{"compound": "otherwise hydrogen-covered silicon (110) face", "system": "gain peak (mostly the Si-H stretch of SiH bonded to three Si) in the infrared difference spectrum (after less before, reacting groups only, field normal to the surface, 20 cm-1 line width) of the step AsH3(g) → AsH2* + H* (at two bonded surface atoms (bare Si and bare Si)), cell covering 1.3 square nanometres", "method": "r2SCAN+rVV10", "remark": "not checked against measurements; this method's intensities are noisy on Si and Ge, and weak ones by twofold or more; the product may have lower forms", "per-cell gain in infrared absorption intensity, given as that of one equally tall line [km/mol]": 14}
{"compound": "hydroxylated (101) face of α-cristobalite SiO2 with 4.9 OH nm⁻² present as single silanols", "system": "gain peak (mostly the O-H stretch of hydrogen-bonded OH bonded to Si) in the infrared difference spectrum (after less before, reacting groups only, field normal to the surface, 20 cm-1 line width) of the step O-H* + Ru(EtCp)(dmpd) → O-Ru(EtCp)* + Hdmpd (dmpd = 2,4-dimethylpentadienyl), cell covering 1.6 square nanometres", "method": "r2SCAN+rVV10", "remark": "not checked against measurements; the product may have lower forms", "per-cell gain in infrared absorption intensity, given as that of one equally tall line [km/mol]": 20}